Calculated properties

Q: What does LAK on r2SCAN geometries give for InGaZnO4 (R3m) with Hf on 4% of the Zn sites (4.9×10²⁰ cm⁻³) (crystal with Ga and Zn in separate layers, periodic array of neutral dopants, at the undoped r2SCAN lattice, no spin-orbit coupling) (remark: not checked against measurements)?
A: The Fermi energy referenced to the CBM (RBA, dopant-free host, same electron density) is 1.107 eV and the DOS at the Fermi level in the rigid-band approximation (undoped host, same electron density) is 1.7e+21 per eV per cm³.